r2SCAN+rVV10 predicts that PtSSe (S-Pt-Se from the bottom) on HfS2 at an upper-layer sliding of 1/6 of the long cell diagonal from AbC CbA stacking (sites lettered from the bottom, anions in capitals, strained to a common lattice, AbC AcB is at 1/3) (remark: not checked against measurements) has a total energy minus that of the AbC AcB-stacked structure of 50.49 meV per unit cell, a perpendicular distance between facing atomic planes of neighbouring layers of 3.358 Å and a Δφ (electrostatic potential in vacuum, above minus below) of 759.3 mV.

HSE06 gives chlorine substituting for oxygen in amorphous indium gallium zinc oxide (In:Ga:Zn = 1:3:6) (at an O site originally bonded to Ga at 1.84 Å, Zn at 1.99 Å, Zn at 2.01 Å, Zn at 2.07 Å) (remark: a learned potential made the glass; not checked against measurements; one site in one model) a Fermi level, counted upwards from the conduction band minimum, at which the ion takes two electrons and parts into a neutral O vacancy and a distant ion (charge +1) of 0.27 eV.